KFePdF<sub>6</sub> (space group P4mm, tetragonal) / HSE06 / net magnetic moment μ 0.00 Bohr magnetons per atom
TaNi<sub>3</sub>Ga<sub>2</sub> (space group P-3m1, trigonal) / r²SCAN / modulus of rigidity 52 GPa / Young modulus 143 GPa
La2Be3H12 (space group Im-3m) / r²SCANh / density 3.02 g/cm3
KNi<sub>3</sub>Te<sub>3</sub> (space group Immm, orthorhombic) / r²SCAN+rVV10 (remark: the magnetic order is undecided) / largest atomic magnetic moment 0.58 μ_B / magnetic polarization J 0.13 T / abs(P(E<sub>F</sub>)) 3 % / E(lowest non-FM order) − E(FM) 1 meV per magnetic atom
CoCrS2 (space group R-3m) / PBE / V/N 14.4 A^3/atom
rubidium metaarsenite (space group Pbcm, orthorhombic) / PBE / net magnetic moment μ 0.00 Bohr magnetons per atom
titanium tetrafluoride (space group I4/mmm, tetragonal) / r²SCAN+rVV10 / incompressibility 63 GPa
CeMg<sub>8</sub>Zn (space group C2/m, monoclinic) / r²SCAN / formation energy from the elements -0.01 eV/atom